Computed values

Compound; Space group; Case; Method; Dilute heat of solution of Sb [eV]; Solution energy of Sb at the solubility limit [eV]; Change in supercell volume due to one Sb atom [Å^3]; Change in heat of solution ΔH_sol on going from the elemental reference to saturation [eV]
FeB-type HfSi; Pnma; dilute Sb solute; DFT (r2SCAN); 1.12; 1.58; 10.7; 0.46